| Compound | Space group | System | Method | Remark | Result |
|---|---|---|---|---|---|
| Na2PdF3Br | Amm2 | - | GGA-PBEsol | - | lowest zone-center optical phonon frequency (negative if imaginary) -46.74 1/cm |
| NaIn$_2$SbTe$_2$ | I$\bar{4}$m2, #119 | - | TM | - | formation energy from the elements -0.35 eV per atom |
| Zr3ZnC | Pm-3m | - | PET-MAD-S 1.6 (machine-learned potential) | - | v$_L$ (polycrystal) 6.406 km s⁻¹; transverse elastic wave velocity in the polycrystal 3.759 km s⁻¹; θ$_D$^el 470.8 K |
| PdCu$_6$Zn | P4/mmm, #123 | - | GGA-PBEsol | - | DOS near E$_F$ (about ±0.2 eV) 0.304 states/eV per atom; shear modulus (VRH average) 58.40 GPa; VRH-averaged elastic modulus E 156.8 GPa; elastic tensor component C$_{11}$ 264.1 GPa; elastic tensor component C$_{12}$ 88.66 GPa; elastic tensor component C$_{13}$ 144.7 GPa |
| MgCdZn2 | I-4m2 | - | SOGGA11 | - | V/N 19.5 Å^3/atom |
| ordered Mg$_{0.5}$Zn$_{0.5}$Cu | Cmmm, #65 | lattice fixed to that of MgPd$_2$Zn | HSE | - | DOS near E$_F$ (about ±0.2 eV) 0.221 states/eV per atom; mean Fermi velocity ⟨v$_F$⟩ 13.78 10⁵ m/s |
| ordered AlAs$_{0.5}$P$_{0.5}$ | R3m, #160 | - | PET-OMat-S (machine-learned potential) | - | elastic tensor component C$_{44}$ 37.42 GPa; Voigt-Reuss-Hill Poisson ratio ν$_{VRH}$ 0.259; hardness (Vickers, empirical estimate) 6.415 GPa; v$_L$ (polycrystal) 6.606 km s⁻¹; transverse elastic wave velocity in the polycrystal 3.767 km s⁻¹; θ$_D$^el 443.7 K |
| NbTaCr | Imma, #74 | - | HSE | - | DOS near E$_F$ (about ±0.2 eV) 0.407 states/eV per atom |
| Ba$_4$PN | P2/m, #10 | - | HSE03+SOC | - | DOS near E$_F$ (about ±0.2 eV) 0.474 states/eV per atom |
| Mo2Ru | I4/mmm | on the lattice of Ta2Ru | GGA-PBEsol | without LO-TO splitting | highest phonon wavenumber at q = 0 (without LO–TO splitting) 221 1/cm |
| Ba$_2$AuSb | Fm$\bar{3}$m, #225 | - | PET-OMAD-S (machine-learned potential) | without LO-TO splitting | highest phonon wavenumber at q = 0 (without LO–TO splitting) 100 1/cm |
| Al$_2$Se$_5$ | I4/m, #87 | -0.5% isotropic strain within the (001) plane | HISS | - | computed energy band gap 2.65 eV |
| Sc2PtO2 | I4/mmm | - | SevenNet-l3i5 (machine-learned potential) | - | lowest zone-center optical phonon frequency (negative if imaginary) 49.27 1/cm |
| MoPt3 | I4/mmm | - | r²SCAN | without LO-TO splitting | highest phonon wavenumber at q = 0 (without LO–TO splitting) 180 1/cm |
| HfTi2Ga3 | P-3m1 | - | GGA-PBEsol | - | V/N 16.3 Å^3/atom |
| CaRuIrAs2 | I-4m2 | - | HSE | - | V/N 18.6 Å^3/atom |